Calculated properties

- Ca2PtAu (space group #38), -1.2% uniaxial strain along [100]: WC density of electronic states g(E) within roughly 0.2 eV on either side of the Fermi level 0.346 states/eV per atom, mean Fermi speed 6.805 10⁵ m/s